According to SCAN+rVV10, Mg2Cd5Te7 (#160) (remark: doubtful: it includes the strain energy of another functional's geometry) has a formation energy of -0.59 eV/atom.
At the LDA level, RuAg (#156) (remark: doubtful: it includes the strain energy of another functional's geometry) shows a formation energy of 0.37 eV/atom.
At the PET-OMat-S (machine-learned potential) level, Ti3CuRh2 (P4/mmm) shows a formation energy of -0.51 eV/atom.
At the PET-MAD-S 1.6 (machine-learned potential) level, Ti4Si2CN (#164) shows a formation energy of -1.11 eV/atom.
At the r2SCAN level, LiNi2Si (#225) shows a formation energy of -0.48 eV/atom.
At the LDA level, Hg4Se2STe (#38) shows a formation energy of -0.17 eV/atom.
According to PBEsol, InBP2 (#160) has a formation energy of 0.14 eV/atom.
According to PBEsol, Sr2GaSn (#38) has a formation energy of -0.60 eV/atom.
According to PBEsol, Y2Fe4SnSi3 (#38) (remark: doubtful: it relaxed to a cell whose proportions differ from the given one's by over 8%) has a formation energy of -0.57 eV/atom.
According to PBEsol, Hg3Cd5S8 (#160) has a formation energy of -0.48 eV/atom.
According to PBEsol, CaLaAgCu (#216) has a formation energy of -0.17 eV/atom.
According to PBEsol, Zn3Ga (#139) has a formation energy of 0.04 eV/atom.
According to r²SCAN+D3(BJ), Bi2In2SO5 (P1) (remark: doubtful: it includes the strain energy of another functional's geometry) has a formation energy of -1.33 eV/atom.
At the rev-vdW-DF2 level, Ti2W4CN5 (#156) (remark: doubtful: it includes the strain energy of another functional's geometry) shows a formation energy of -0.75 eV/atom.
At the r²SCAN+D3(BJ)-ATM level, LaNbO4 (#216) shows a formation energy of -3.07 eV/atom.
At the rev-vdW-DF2 level, InCuSe2 (#166) shows a formation energy of -0.25 eV/atom. As measured, InCuSe2 (I-42d) has a formation enthalpy of -200 kJ/mol.
At the r2SCAN level, HfTiNi2Si8 (P2/m) shows a formation energy of -0.34 eV/atom.
According to MACE-MPA-0 (machine-learned potential), MnCuAl (#129) has a formation energy of -0.25 eV/atom.
According to HSE06, Pb2GaNbO6 (I4/m) has a formation energy of -1.86 eV/atom.
According to vdW-DF, Pd2CuAl3 (#164) has a formation energy of -0.59 eV/atom.
At the MACE-MPA-0 (machine-learned potential) level, SrGa2O4 (Fd-3m) shows a formation energy of -2.17 eV/atom.
According to LDA, ScMg3 (#194) has a formation energy of -0.04 eV/atom.
At the LDA level, HfSiC2 (#26) (remark: doubtful: it includes the strain energy of another functional's geometry) shows a formation energy of -0.13 eV/atom.
According to HSE06, ScIr2AgB2 (#65) has a formation energy of -0.33 eV/atom.
According to vdW-DF-cx, BaNaMg2In2 (#164) has a formation energy of -0.23 eV/atom.
According to PBEsol, KZn2Cd2As3 (#166) has a formation energy of -0.18 eV/atom.
According to PBEsol, Y2Cu2Te3S (#8) has a formation energy of -0.98 eV/atom.
At the SOGGA11 level, BaSrIr2Ge6 (#38) shows a formation energy of -0.66 eV/atom.
At the WC level, In5As4Sb (R3m) shows a formation energy of -0.17 eV/atom.
According to PET-OMat-S (machine-learned potential), HfNb4 (#12) has a formation energy of 0.04 eV/atom.
According to PET-MAD-S 1.6 (machine-learned potential), CuSnAsTe (#160) has a formation energy of -0.13 eV/atom.
At the r²SCAN+D3(BJ)-ATM level, Rb2HOBr (P21/m) shows a formation energy of -1.72 eV/atom.